First-principles data

Formula & System & Theory & Remark & Formation energy of the added O (relative to O2 at 0 K, uncorrected) [eV] \\
\hline
a shorted capacitor of polar (Pca21) Hf0.5Zr0.5O2 (001) between W(110) electrodes & 8 cation planes thick, ordered alloy, bcc W strained to fit the film, abrupt single-domain model, polarization counted from cubic fluorite, polarized from bottom to top, with one added O atom between cation planes 6 and 7 from the bottom, one per 79 Å², neutral cell & LDA on r2SCAN+rVV10 geometries & not checked against measurements; the added atom left the layer that it was put in & -2.85 \\